{"formula": "NaLi5O3", "sg": "Amm2, #38", "xc": "DFT-HSE06", "calculated minimum direct band gap [eV]": 5.56}
{"formula": "PbSnS2", "sg": "Cm", "xc": "DFT-HSE06", "calculated minimum direct band gap [eV]": 1.47}
{"formula": "InAl2P3", "sg": "Cmc21", "xc": "HSEsol", "calculated minimum direct band gap [eV]": 2.74, "density [g/cc]": 3.34, "energy relative to competing phases [meV per atom]": 2}
{"formula": "InSnGeTe", "sg": "P-3m1, #164", "xc": "DFT-HSE06", "calculated minimum direct band gap [eV]": 0.38}
{"formula": "Rb2Ag2HfSe4", "sg": "C222, #21", "xc": "DFT-HSE06", "calculated minimum direct band gap [eV]": 3.00}
{"formula": "RbAuC2", "sg": "P4/mmm, #123", "xc": "DFT-HSE06", "calculated minimum direct band gap [eV]": 3.09}
{"formula": "Lu2TiO5", "sg": "C2/c", "xc": "DFT-HSE06", "calculated minimum direct band gap [eV]": 4.82}
{"formula": "RaPdI6", "sg": "R-3", "xc": "DFT-HSE06", "calculated minimum direct band gap [eV]": 0.70}
{"formula": "Mg9B2N8", "sg": "P6_3/mmc, #194", "xc": "r2SCANh", "calculated minimum direct band gap [eV]": 2.58, "density [g/cc]": 2.50, "energy relative to competing phases [meV per atom]": 34}
{"formula": "RbRuOF4", "sg": "P4/mmm, #123", "xc": "DFT-r2SCAN", "calculated minimum direct band gap [eV]": 1.38}
{"formula": "SrAgSb", "sg": "P63/mmc", "case": "no spin", "xc": "DFT-r2SCAN", "calculated minimum direct band gap [eV]": 0.67}
{"formula": "Rb4MnSeCl4", "sg": "P3m1, #156", "xc": "r2SCAN+rVV10", "calculated minimum direct band gap [eV]": 2.61}
{"formula": "LiAuF4", "sg": "C2/c, #15", "xc": "DFT-HSE06", "calculated minimum direct band gap [eV]": 5.01, "density [g/cc]": 4.15, "energy relative to competing phases [meV per atom]": -94}
{"formula": "Na3YF6", "sg": "P2_1/c, #14", "xc": "DFT-PBE", "calculated minimum direct band gap [eV]": 6.53}
{"formula": "Cs2LiYF6", "sg": "Fm-3m, #225", "xc": "r2SCAN0", "calculated minimum direct band gap [eV]": 11.04, "density [g/cc]": 4.69, "energy relative to competing phases [meV per atom]": 38}
{"formula": "CsFeF4", "sg": "P4/mmm, #123", "xc": "r2SCAN+U", "calculated minimum direct band gap [eV]": 3.62}
{"formula": "K2Ni3O4", "sg": "R-3m, #166", "xc": "DFT-HSE06", "calculated minimum direct band gap [eV]": 3.75}
{"formula": "Pb3Bi2Te2Se4", "sg": "R-3m", "xc": "DFT-HSE06", "calculated minimum direct band gap [eV]": 0.74}
{"formula": "NaReO4", "sg": "P4/nbm, #125", "xc": "DFT-r2SCAN", "calculated minimum direct band gap [eV]": 3.67}
{"formula": "Lu2ZnZrO6", "sg": "Cmc2_1, #36", "xc": "DFT-HSE06", "calculated minimum direct band gap [eV]": 5.28, "density [g/cc]": 8.27, "energy relative to competing phases [meV per atom]": 30}
{"formula": "Cs2PbO3", "sg": "Cmcm, #63", "xc": "HSEsol", "calculated minimum direct band gap [eV]": 3.03, "density [g/cc]": 6.67}
{"formula": "Na3MoCl6", "sg": "P6_3/mcm, #193", "xc": "DFT-HSE06", "calculated minimum direct band gap [eV]": 3.81}
{"formula": "NaLiBe2As2", "sg": "P4/nmm", "xc": "DFT-r2SCAN", "calculated minimum direct band gap [eV]": 1.58}
{"formula": "Rb2CuSb", "sg": "Cmcm", "xc": "DFT-HSE06", "calculated minimum direct band gap [eV]": 1.75, "density [g/cc]": 4.00}